Computed values

Crystal	Space group	Case	Theory	Remark	Result
HfRuGe	P-62m	crystal structure from r2SCAN	r2SCAN+SOC	-	ρ₀λ product along a (constant mean free path approximation) 56.6 ×10⁻¹⁶ Ω m²; ρλ along the c axis at constant λ 7.13 ×10⁻¹⁶ Ω m²; ρ×λ figure of merit (constant mean free path, from the isotropic average of the conductivity tensor) 17.1 ×10⁻¹⁶ Ω m²
La3Ge3Cl2	C2/m	r2SCAN-relaxed structure, b < c < a	PBEsol	without dispersion, so weakly bound layers or chains may lie too far apart	ρ×λ figure of merit (constant mean free path, from the isotropic average of the conductivity tensor) 52.6 ×10⁻¹⁶ Ω m²
CaNiIn4	Cmcm	r2SCAN structure, axes a < c < b	r2SCAN+SOC	-	ρ₀λ product along a (constant mean free path approximation) 12.4 ×10⁻¹⁶ Ω m²; (ρ₀λ)_b, constant mean free path 22.1 ×10⁻¹⁶ Ω m²; ρλ along the c axis at constant λ 17.4 ×10⁻¹⁶ Ω m²; ρ×λ figure of merit (constant mean free path, from the isotropic average of the conductivity tensor) 16.3 ×10⁻¹⁶ Ω m²
LuPdGa2	Cmcm	after r2SCAN structural relaxation, unit cell with a < c < b	LAK	-	ρ₀λ product along a (constant mean free path approximation) 13.5 ×10⁻¹⁶ Ω m²; (ρ₀λ)_b, constant mean free path 17.4 ×10⁻¹⁶ Ω m²; ρλ along the c axis at constant λ 15.5 ×10⁻¹⁶ Ω m²; ρ×λ figure of merit (constant mean free path, from the isotropic average of the conductivity tensor) 15.3 ×10⁻¹⁶ Ω m²
ScCd3	P6_3/mmc	crystal structure from r2SCAN	r2SCAN	-	ρ₀λ product along a (constant mean free path approximation) 15.0 ×10⁻¹⁶ Ω m²; ρλ along the c axis at constant λ 13.1 ×10⁻¹⁶ Ω m²; ρ×λ figure of merit (constant mean free path, from the isotropic average of the conductivity tensor) 14.3 ×10⁻¹⁶ Ω m²
fluorite-type lutetium dihydride	-	crystal structure from r2SCAN	HSE06	-	product of bulk resistivity and electron mean free path, ρ₀λ, for constant mean free path 13.9 ×10⁻¹⁶ Ω m²
YCu4In	F-43m	crystal structure from r2SCAN	PBEsol	its Fermi surface is small, so slight doping could change this greatly	product of bulk resistivity and electron mean free path, ρ₀λ, for constant mean free path 181 ×10⁻¹⁶ Ω m²
LuPdIn	P-62m	crystal structure from r2SCAN	LAK	-	ρ₀λ product along a (constant mean free path approximation) 23.5 ×10⁻¹⁶ Ω m²; ρλ along the c axis at constant λ 9.21 ×10⁻¹⁶ Ω m²; ρ×λ figure of merit (constant mean free path, from the isotropic average of the conductivity tensor) 15.5 ×10⁻¹⁶ Ω m²
LaCoGe3	I4mm	crystal structure from r2SCAN	PBEsol	-	ρ₀λ product along a (constant mean free path approximation) 21.9 ×10⁻¹⁶ Ω m²; ρλ along the c axis at constant λ 18.3 ×10⁻¹⁶ Ω m²; ρ×λ figure of merit (constant mean free path, from the isotropic average of the conductivity tensor) 20.5 ×10⁻¹⁶ Ω m²
CrB-type vanadium monoboride	-	-	TASK	not checked against measurements	ρ₀λ product along a (constant mean free path approximation) 18.1 ×10⁻¹⁶ Ω m²; (ρ₀λ)_b, constant mean free path 12.0 ×10⁻¹⁶ Ω m²; ρλ along the c axis at constant λ 11.8 ×10⁻¹⁶ Ω m²; direction-averaged ρ₀λ product (constant mean free path approximation) 13.5 ×10⁻¹⁶ Ω m²
Mn5Si3-type Y5Si3	-	crystal structure from r2SCAN	HSE06	-	ρ₀λ product along a (constant mean free path approximation) 48.9 ×10⁻¹⁶ Ω m²; ρλ along the c axis at constant λ 33.1 ×10⁻¹⁶ Ω m²; ρ×λ figure of merit (constant mean free path, from the isotropic average of the conductivity tensor) 42.2 ×10⁻¹⁶ Ω m²
YRu2Ge2	I4/mmm	crystal structure from r2SCAN	LAK	-	ρ₀λ product along a (constant mean free path approximation) 18.5 ×10⁻¹⁶ Ω m²; ρλ along the c axis at constant λ 10.6 ×10⁻¹⁶ Ω m²; ρ×λ figure of merit (constant mean free path, from the isotropic average of the conductivity tensor) 14.8 ×10⁻¹⁶ Ω m²
Cu3Au-type VIr3	-	crystal structure from r2SCAN	HSE06	-	product of bulk resistivity and electron mean free path, ρ₀λ, for constant mean free path 11.4 ×10⁻¹⁶ Ω m²
Y4PdGa12	Im-3m	crystal structure from r2SCAN	PBEsol	-	product of bulk resistivity and electron mean free path, ρ₀λ, for constant mean free path 26.7 ×10⁻¹⁶ Ω m²
SrPdIn2	Cmcm	r2SCAN structure, axes a < c < b	HSE06	-	ρ₀λ product along a (constant mean free path approximation) 20.2 ×10⁻¹⁶ Ω m²; (ρ₀λ)_b, constant mean free path 21.9 ×10⁻¹⁶ Ω m²; ρλ along the c axis at constant λ 14.9 ×10⁻¹⁶ Ω m²; ρ×λ figure of merit (constant mean free path, from the isotropic average of the conductivity tensor) 18.5 ×10⁻¹⁶ Ω m²
NbNiGe	Pnma	structure optimized with r2SCAN, axes chosen so that c > a > b	LAK	-	ρ₀λ product along a (constant mean free path approximation) 13.6 ×10⁻¹⁶ Ω m²; (ρ₀λ)_b, constant mean free path 29.7 ×10⁻¹⁶ Ω m²; ρλ along the c axis at constant λ 21.1 ×10⁻¹⁶ Ω m²; ρ×λ figure of merit (constant mean free path, from the isotropic average of the conductivity tensor) 19.4 ×10⁻¹⁶ Ω m²